Simulation summary

perovskite SrHfO3 with 1 Mg for Hf and 2 Ta for Hf in 8 formula units, lowest arrangement found, stress-free, space group P-1 | GGA-PBEsol (remark: not checked against measurements) | lowest optical phonon frequency ω(Γ) for the 40-atom cell with no LO-TO correction: 65 cm^-1 | maximum optical phonon frequency at Γ (40-atom cell, LO–TO splitting neglected): 829 cm^-1
Hf$_{0.5}$Zr$_{0.5}$O$_2$:Ba (Pca2₁, 6.25% cation-site substitution, 3.12% of O sites vacant for charge balance), one Hf$_{15}$Zr$_{15}$Ba$_2$O$_{62}$ quasi-random supercell as a single-domain (111) film, equibiaxial strain of -2%, Voigt axes set with 1 on the long axis and 3 on the polarization vector counted from the fluorite structure | r2SCAN+rVV10 (remark: not checked against measurements) | e33 piezoelectric coefficient: -2.48 C m⁻² | e31 piezoelectric coefficient: -1.49 C m⁻² | e32 piezoelectric coefficient: -2.54 C m⁻² | e15 piezoelectric coefficient: -0.33 C m⁻² | e24 piezoelectric coefficient: 0.52 C m⁻²